First-principles data

Y3Sc2InN6, (010) film, about 7 Å thick ({110} on the underlying tetragonal axes), with Al for the outermost Y | DFT (PBE) | electron affinity 4.55 eV